First-principles data

| formula | space group | system | functional | volume per atom [Å^3/atom] |
|---|---|---|---|---|
| MoNb2Si6 | Immm | - | PET-OMat-S (machine-learned potential) | 14.4 |
| HfTi3Si2Ge2 | Pm | at 4.5 GPa | DFT (LDA) | 14.9 |
| Zr2CN | P4/mmm | biaxially strained by +1.2% in the (001) plane | SevenNet-l3i5 (machine-learned potential) | 13.0 |
| HfNF | F-43m | - | rSCAN | 11.1 |